First-principles data

crystal, space group, case, method, remark, result
Li10ZnAgCu2, C2, -, HSE, -, heat of formation -0.05 eV/atom
ilmenite-type CuVO3, R-3, -, DD-PBE0, -, theoretical largest energy gap near the Fermi level 0.972 eV; theoretical highest occupied to lowest unoccupied eigenvalue gap 0.972 eV
Sn2GeTe4, P-1, "point defect Bi_Sn, substituted fraction x = 1/10", HSE, -, substitution energy E_sub 0.04 eV
Mo4SSe2Te5, Cm, -, DFT-LDA, -, theoretical largest energy gap near the Fermi level 0.641 eV; theoretical highest occupied to lowest unoccupied eigenvalue gap 0.641 eV
VW2TaS8, P3m1, "point defect v_S^0 (site 2 of 8), 36-atom supercell", DFT-LDA, -, DOS near E_F (about ±0.4 eV) 0.345 states/eV per atom; largest on-site spin moment 0.003 μB
α-neodymium metaborate, -, "(100) surface, film thickness 7.9 Å", GGA-PBEsol, -, E_vac − E_VBM 5.38 eV
HfCu2Ni, Pmn2_1, -, HISS, -, theoretical band gap E_g 0.00 eV
PtS2 (platinum(IV) sulfide), -, "point defect Fe_Pt in a sheet, 8.33% Fe substitution", TASK, doubtful, work function φ 5.69 eV
ZrTiSi, I4/mmm, "(001) surface, film thickness 22.0 Å", r²SCAN, -, average distance from each atom to its closest neighbor 2.703 Å; z_max − z_min of the slab's atomic positions 19.68 Å; minimum nearest-neighbour distance 2.664 Å
Ni3Au2CuSn6, P-31m, "(11-20) surface, film thickness 7.0 Å", GGA-PBEsol, -, theoretical band gap E_g 0.00 eV
chalcopyrite MgSiP2, I-42d, "Ge substituting for P, 1 in 20", GGA-PBEsol, -, substitution energy E_sub 1.89 eV
Pd6SiSb2, P-62m, "(10-10) surface, film thickness 6.0 Å", r²SCAN+SOC, -, work function φ 4.70 eV
LaRhSn, P31m, -, HISS, -, DOS near E_F (about ±0.4 eV) 0.487 states/eV per atom
MnSn4, Fmmm, "point defect O_i^0, 30-atom supercell", HSE, -, DOS near E_F (about ±0.4 eV) 0.412 states/eV per atom; degree of spin polarisation around E_F -0.04 %; cell spin magnetic moment 0.106 μB
PdNi2Sn4, R-3m, -, r²SCAN, -, DOS near E_F (about ±0.2 eV) 0.329 states/eV per atom
Fe5CoNi4, P4/m, "(110) surface, film thickness 7.9 Å", GGA-PBEsol, -, DOS near E_F (about ±0.2 eV) 0.974 states/eV per atom; degree of spin polarisation around E_F -57.66 %; largest on-site spin moment 2.979 μB
Ti2Rh4Ni2B, I4/mmm, "(101) surface, film thickness 4.4 Å", HSE, -, work function φ 5.06 eV
GaB4P5, R3m, "point defect V_B^0 (site 3 of 4), 40-atom supercell, referenced to the pure elements", DFT-LDA, doubtful: it includes the strain energy of another functional's geometry, E_form 3.27 eV
NbRhPt3, Cmcm, "(001) surface, film thickness 7.7 Å", PET-OMat-S (machine-learned potential), -, surface formation energy 2.25 J/m²
Sc3As2Te, P6_3/mmc, "point defect Te_Sc^0 (next to 3 As and 3 Te), 48-atom supercell", HSE, -, DOS near E_F (about ±0.4 eV) 0.274 states/eV per atom
Mg15Sb, P-6m2, "point defect Cu_Mg (site 2 of 5), substituted fraction x = 1/45", r²SCAN, -, DOS near E_F (about ±0.4 eV) 0.361 states/eV per atom
In2TiO3, Pnma, "(100) surface, film thickness 6.0 Å", HSE, -, E_vac − E_VBM 4.85 eV
LaNi3Cu2, P6/mmm, -, HSE12s, -, DOS near E_F (about ±0.4 eV) 0.347 states/eV per atom
YAu4Zn3, R-3m, -, GGA-PBEsol, -, heat of formation -0.43 eV/atom
Sc4SiSe3, I4/mmm, "(100) surface, film thickness 13.5 Å", HSEsol, -, DOS near E_F (about ±0.2 eV) 0.370 states/eV per atom
Sc5GeSe5, C2/m, "(100) surface, film thickness 17.1 Å", GGA-PBEsol, -, surface formation energy 1.35 J/m²
Au2Ag4In3Sn, Amm2, -, DFT-LDA, doubtful: it includes the strain energy of another functional's geometry, heat of formation -0.01 eV/atom
ScNbN2, P6_3/mmc, "(11-20) surface, film thickness 7.6 Å", HSE, "doubtful: the k-points may have missed a band edge, or a crossing of bands", EA 3.16 eV
In2GaN3, P-3m1, "(11-20) surface, film thickness 9.6 Å", r²SCAN, "doubtful: the cells may differ in a second way, such as a distortion that only some of them made, so their differences needn't come from the stated change", surface formation energy 1.54 J/m²
Sr2PbO4-type cadmium orthostannate, -, "point defect Br_O (4-fold site), substituted fraction x = 1/16", r²SCAN+rVV10, -, substitution energy E_sub 3.47 eV
Cu3Sn, P63/mmc, -, r²SCAN+SOC, -, DOS near E_F (about ±0.4 eV) 0.250 states/eV per atom
Ca3Al2P4, C2/c, "Ge substituting for P (6-fold site), 1 in 16", r²SCAN+rVV10, -, cell spin magnetic moment 1 μB; largest on-site spin moment 0.253 μB